Computed values

Q: What does r2SCAN+rVV10 give for an orthorhombic AgHg<sub>2</sub>BS<sub>4</sub>(100) slab (Pmn2<sub>1</sub>)?
A: The surface energy is 0.36 J/m².

Task: estimate the r2SCAN result for a cubic ZrNbFe<sub>4</sub>(210) slab (F-43m).
Answer: surface energy 2.63 J/m²

Q: What does r2SCAN+rVV10 give for a monoclinic MgBe<sub>2</sub>Te<sub>3</sub>(33-1) slab (Cc)?
A: The surface energy is 0.49 J/m².

Task: estimate the r2SCAN result for the (100) surface of VCr8 (I4/mmm).
Answer: surface energy 2.45 J/m²

Q: What does r2SCAN give for a hexagonal Y<sub>5</sub>MgIn<sub>3</sub>(10-10) slab (P6<sub>3</sub>/mcm)?
A: The surface energy is 1.04 J/m².

Q: What does r2SCAN give for a monoclinic AsSe<sub>2</sub>(110) slab (C2)?
A: The surface energy is 0.26 J/m².

Task: estimate the r2SCAN result for a trigonal Ca<sub>9</sub>Ge<sub>3</sub>O<sub>2</sub>(10-10) slab (P-3m1).
Answer: surface energy 0.85 J/m²

Q: What does r2SCAN give for a cubic ordered Hf<sub>0.5</sub>Ti<sub>0.5</sub>W<sub>2</sub>(331) slab (F-43m)?
A: The surface energy is 3.35 J/m².

Task: estimate the r2SCAN+rVV10 result for a rhombohedral Sb<sub>2</sub>AsTe(01-12) slab (R-3m).
Answer: surface energy 0.30 J/m²

Task: estimate the r2SCAN+rVV10 result for the (001) surface of HfZrSeS5 (Pm).
Answer: surface energy 0.16 J/m²

Q: What does r2SCAN give for a cubic Zr<sub>3</sub>Al<sub>2</sub>N(210) slab (P4<sub>1</sub>32)?
A: The surface energy is 1.97 J/m².

Task: estimate the r2SCAN result for the (103) surface of Mg4CuIn3 (P4/mmm).
Answer: surface energy 0.64 J/m²

Q: What does r2SCAN give for the (130) surface of Y2Ni3Si5 (Ibam) (no spin)?
A: The surface energy is 1.61 J/m².

Task: estimate the r2SCAN result for a tetragonal K<sub>2</sub>Zn<sub>6</sub>O<sub>7</sub>(100) slab (P4<sub>2</sub>/mnm).
Answer: surface energy 0.77 J/m²

Q: What does r2SCAN give for the (001) surface of Hf3ZrN (Cm)?
A: The surface energy is 1.94 J/m².

Task: estimate the r2SCAN result for the (001) surface of YNiO3 (Pnma).
Answer: surface energy 1.56 J/m²

Task: estimate the r2SCAN result for a monoclinic Mo<sub>3</sub>Al<sub>2</sub>Si<sub>4</sub>(131) slab (C2).
Answer: surface energy 2.17 J/m²

Task: estimate the r2SCAN+rVV10 result for a rhombohedral In<sub>2</sub>S(10-11) slab (R-3m).
Answer: surface energy 0.35 J/m²

Task: estimate the r2SCAN result for a cubic RbPd<sub>4</sub>Sb<sub>12</sub>(310) slab (Im-3).
Answer: surface energy 0.49 J/m²

Q: What does r2SCAN give for a monoclinic HgCd<sub>2</sub>O<sub>3</sub>(11-1) slab (C2/m)?
A: The surface energy is 0.78 J/m².

Task: estimate the r2SCAN+rVV10 result for the (210) surface of NaSr2NdTi4O12 (P-42m).
Answer: surface energy 1.50 J/m²

Task: estimate the r2SCAN+U result for a rhombohedral NaBi<sub>2</sub>FeO<sub>6</sub>(10-14) slab (R3) (remark: may be polar).
Answer: surface energy 0.83 J/m²

Q: What does r2SCAN+rVV10 give for a cubic ordered Mg<sub>0.75</sub>Zn<sub>0.25</sub>Te(331) slab (P-43m)?
A: The surface energy is 0.55 J/m².

Task: estimate the r2SCAN result for a triclinic Co<sub>13</sub>Ir<sub>2</sub>(023) slab (P-1).
Answer: surface energy 2.28 J/m²

Task: estimate the r2SCAN+rVV10 result for the (100) surface of CdVO3 (Pnma).
Answer: surface energy 0.96 J/m²

Q: What does r2SCAN give for the (01-13) surface of La2Sc2O (P-3m1)?
A: The surface energy is 0.74 J/m².

Q: What does r2SCAN give for the (20-21) surface of HfMoN2 (P-6m2)?
A: The surface energy is 2.07 J/m².

Task: estimate the r2SCAN result for a tetragonal TcCoGe<sub>4</sub>(110) slab (I4/mcm) (no spin).
Answer: surface energy 0.86 J/m²

Q: What does r2SCAN+U give for a monoclinic LiNi<sub>3</sub>AlO<sub>5</sub>(10-1) slab (C2/m)?
A: The surface energy is 1.17 J/m².

Task: estimate the r2SCAN result for an orthorhombic Mg<sub>2</sub>Co<sub>5</sub>B<sub>4</sub>(110) slab (Pbam).
Answer: surface energy 1.99 J/m²

Q: What does r2SCAN+rVV10 give for a cubic Ca<sub>3</sub>SbN(211) slab (Pm-3m)?
A: The surface energy is 1.21 J/m².

Q: What does r2SCAN+rVV10 give for an orthorhombic Ta<sub>13</sub>W<sub>3</sub>(010) slab (Amm2)?
A: The surface energy is 3.07 J/m².